Computed values

[HSE06] HfO2 in Pca21, C on O's site next to N on O's site, charge 0, spin 1/2, on the O site with 4 Hf at a mean 2.18 Å and the O site with 4 Hf at a mean 2.18 Å, about C1 symmetry, nucleus: Hf with 6 O at 2.02 to 2.22 Å and 1 N at 2.41 Å, 3.62 Å from the atom with the most spin (remark: the electron may be partly the host's own; the isotropic part lacks core polarization): principal ¹⁷⁷Hf hyperfine value (smallest in size) = 31.5 MHz, principal ¹⁷⁷Hf hyperfine value (middle in size) = 32.7 MHz, principal ¹⁷⁷Hf hyperfine value (largest in size) = 38.2 MHz
[HSE06 ΔSCF on r2SCAN geometries] monoclinic gallia, Ni incorporated on the Ga sublattice, charge +1, on the Ga site with 6 O at 1.94 to 2.07 Å, atom: Ga with 6 O at 1.92 to 2.11 Å, 3.1 Å from the defect (remark: such values missed their lab check, which had only other elements): core-level Ga 2p binding-energy shift (relative to the same site in the perfect crystal) = 0.42 eV, core-level Ga 2p binding-energy shift (relative to the mean over Ga's sites in the perfect crystal) = 0.37 eV
[DD-RSH-CAM] MgZnO2 in Pmc21, orthorhombic, Sn incorporated on the Mg sublattice, an ordered alloy (remark: a charge may not be stable; the host's gap may be too wide): transition level above valence band (+2/+1) = 4.34 eV, transition level below conduction band (+2/+1) = 1.40 eV, transition level above valence band (+1/0) = 4.39 eV, transition level below conduction band (+1/0) = 1.35 eV
[r2SCAN] amorphous oxide with a metal composition of In:Ga:Zn = 1:4:1, O atom (bonded to 2 In, 1 Ga and 1 Zn; 3.88 Å from the defect) at interstitial H (charge -1; as a hydroxyl; nearest metals Ga at 2.4 Å, Zn at 2.5 Å, Ga at 2.8 Å, In at 2.8 Å and Zn at 3.0 Å) (remark: such values missed their lab check; a learned potential made the glass; metals trap two of the electrons, and in HSE06 such forms are almost never as stable as charge +1): quadrupole coupling C_Q of ¹⁷O = -1.92 MHz, field-gradient asymmetry η = 0.69
[rev-vdW-DF2] SiH3 adsorbed on Ru(10-15) precovered with 5.9 Si per nm², 1.35 nm² cell (remark: this method missed its lab check on clean surfaces): formation energy (against SiH4(g) and H2(g)) = -2.41 eV
[harmonic transition-state theory on rev-vdW-DF2] splitting of Al(C2H5)3* into Al(C2H5)2* and C2H5* on the aluminum-terminated (001) face of theta-CuAl2 after preadsorption of 6.2 iodine atoms per square nanometer, 1.46 nm² cell (remark: this method missed its lab check on clean surfaces' barriers; may be too fast, as any rise to the separated fragments isn't counted): log10 of the forward rate constant in s⁻¹ (200 °C) = -2.2, log10 of the forward rate constant in s⁻¹ (300 °C) = 0.0, log10 of the forward rate constant in s⁻¹ (400 °C) = 1.6, log10 of the reaction probability per collision from the gas (300 °C, if the layer doesn't block it) = -12.5
[ωB97X-D3(BJ)] the product complex of the gas-phase ligand exchange WH(O)2Cl + SiH4 → WH2(O)2 + SiH3Cl, singlet: W-Cl distance (bond that the reaction breaks) = 2.69 Å, W-Cl Mayer bond order (bond that the reaction breaks) = 0.32, Si-H distance (bond that the reaction breaks) = 2.63 Å, Si-H Mayer bond order (bond that the reaction breaks) = 0.03, W-H distance (bond that the reaction forms) = 1.74 Å, W-H Mayer bond order (bond that the reaction forms) = 0.92
[HSE06] V_N–H complex near the Al2O3/GaN(0001) interface, 4.1 Å into the GaN from interface 1, the Ga face, (0001), of GaN against Al2O3 (remark: one site in one model; the passivant doesn't stay bonded at the defect; its depth differs with its charge; not checked against measurements): binding energy (positive if bound) relative to a free H atom (charge +3 before and after) = 1.87 eV